Formula  Symmetry  Functional  Long-wavelength refractive index  Electronic contribution to the dielectric constant  n at 589 nm  Long-wavelength birefringence  589 nm birefringence  Abbe value
C6H12Ga4O18P6  P-1  r²SCAN+rVV10 shifted to the HSE06 gap  1.63  2.65  1.64  0.011  0.012  69